crystal & symmetry & functional & remark & result \\
\hline
Ba2LaInS5 & Cmc21 & r²SCAN and r²SCAN+rVV10 & signs depend on the cell's orientation & r23^ion -1.52 pm/V; r51^ion 0.36 pm/V; r13^ion 0.21 pm/V; r33^ion -0.55 pm/V; r42^ion -0.15 pm/V \\
Mg3CrN4 & Pmn21 & r2SCAN & signs depend on the cell's orientation & r23^ion 0.29 pm/V; r33^ion -0.99 pm/V; r42^ion 0.34 pm/V; r13^ion 0.03 pm/V; r51^ion 0.20 pm/V \\
BaMg2Ga2N4 & Cm & r2SCAN & signs depend on the cell's orientation & r31^ion -1.20 pm/V; r62^ion 0.97 pm/V; r33^ion 1.11 pm/V; r53^ion -0.92 pm/V; r11^ion -0.95 pm/V; r21^ion 0.20 pm/V \\
KLaSiS4 & P2_1 & r²SCAN and r²SCAN+rVV10 & signs depend on the cell's orientation & r12^ion 1.98 pm/V; r32^ion 1.26 pm/V; r61^ion 0.19 pm/V; r52^ion -0.41 pm/V; r22^ion 0.53 pm/V; r43^ion 0.04 pm/V \\
TiSnO4 & I-4m2 & r2SCAN & signs depend on the cell's orientation & r51^ion 45.0 pm/V; r13^ion 3.34 pm/V \\
AuSiAs & C2 & r2SCAN & signs depend on the cell's orientation & r32^ion -0.05 pm/V; r43^ion 0.22 pm/V; r12^ion -0.16 pm/V; r61^ion 0.02 pm/V; r41^ion -0.01 pm/V; r63^ion 0.25 pm/V \\
AgHgPS4 & Pc & r2SCAN & signs depend on the cell's orientation & r11^ion -3.28 pm/V; r23^ion -1.55 pm/V; r31^ion 2.95 pm/V; r42^ion -1.45 pm/V; r13^ion 0.96 pm/V; r53^ion 1.61 pm/V \\
ScAlSe3 & Ama2 & r²SCAN and r²SCAN+rVV10 & signs depend on the cell's orientation & r33^ion 1.35 pm/V; r23^ion -1.54 pm/V; r51^ion 0.23 pm/V; r13^ion 0.58 pm/V; r42^ion -0.17 pm/V \\